Simulation summary

According to r2SCAN with semicore states, an In atom (bonded to 6 O at 2.15 to 2.32 Å) in amorphous InGaZnO4 of low density (4.75 g/cm³) (defect-free, quenched sample 7) (remark: such values missed their lab check, which had only other elements; a learned potential made the glass) has a nuclear quadrupole interaction constant C_Q(¹¹⁵In) of -173 MHz.